First-principles data

Crystal	System	Theory	Remark	QCC C_Q for Zn-67 [MHz]
amorphous InGaZnO4	Zn atom (bonded to 4 O at 1.88 to 2.04 Å), defect-free, quenched sample 1	HSE06 on r²SCAN geometries	such values missed their lab check; a learned potential made the glass	-20.2